DFT-r2SCAN run on monoclinic Li2 O4 Rb2 Th1 [C2/m] finished: lowest optical phonon frequency at Γ (imaginary shown as negative) = 50.59 cm⁻¹, average ε_∞ = 3.079, directionally averaged long-wavelength refractive index = 1.755